Calculated properties

Within transition-state theory on optB88-vdW//r2SCAN+rVV10, HfCl4 adsorbed on a full inhibitor layer of butanethiol (bound by BuSH → C4H9S* + ½ H2; 5.7 per nm²), less one molecule per cell, on bare Ir(111) (1.59 nm² cell) (remark: not checked against measurements; with estimated vibrations) is found to have an activation energy for molecular desorption from the Arrhenius equation at 250 °C of 0.76 eV, a decadic logarithm of the molecular desorption rate constant in s⁻¹ at 150 °C of 8.2, a decadic logarithm of the molecular desorption rate constant in s⁻¹ at 250 °C of 10.0 and a decadic logarithm of the molecular desorption rate constant in s⁻¹ at 350 °C of 11.1.